Calculated properties

Sc2Fe17C3 (space group R-3m)
functional: DFT-PBE
remark: doubtful: it includes the strain energy of another functional's geometry
ΔHf: -0.04 eV atom⁻¹

ScZnTlC2 (space group P-4m2)
functional: rev-vdW-DF2
ΔHf: 0.68 eV atom⁻¹